Computed values

DFT (r2SCAN) gives Ge:Mg (Fd-3m, [Mg] = 6.8×10²⁰ cm⁻³, 1.56% of Ge sites) (periodic array of neutral dopants, at the undoped r2SCAN lattice, conduction band edge taken at L) (remark: the same calculation in HSE06 missed its lab check) a change in m$_{opt}$ with SOC relative to without SOC (undoped host, RBA, matched hole density) of 9 %.
DFT (r2SCAN) predicts that rutile GeO$_{2}$:F (P42/mnm) with F_O on 2.08% of O sites, 1.5×10²¹ cm⁻³ (periodic neutral impurities, r2SCAN lattice of the undoped host) (remark: the same calculation in HSE06 missed its lab check) has a [m$_{opt}$(SOC) − m$_{opt}$(no SOC)]/m$_{opt}$(no SOC) for the rigid-band pristine host with the same number of electrons of 0.0 %.
DFT (r2SCAN) gives MgZnO2 (Pmc21) with F on 3.12% of the O sites (1.3×10²¹ cm⁻³) (ordered alloy, periodic array of neutral dopants, site beside 2 Mg and 2 Zn, at the undoped r2SCAN lattice, site symmetry m) (remark: the same calculation in HSE06 missed its lab check; another form is close in energy, and other methods may prefer it) a [m$_{opt}$(SOC) − m$_{opt}$(no SOC)]/m$_{opt}$(no SOC) for the rigid-band pristine host with the same number of electrons of 0.0 %.
DFT (r2SCAN) predicts that α-Ga2O3 (R-3c) with Ta on 3.12% of the Ga sites (1.3×10²¹ cm⁻³) (periodic array of neutral dopants, at the undoped r2SCAN lattice, site symmetry 1) (remark: the same calculation in HSE06 missed its lab check; another form is close in energy, and other methods may prefer it) has a [m$_{opt}$(SOC) − m$_{opt}$(no SOC)]/m$_{opt}$(no SOC) for the rigid-band pristine host with the same number of electrons of 0.0 %.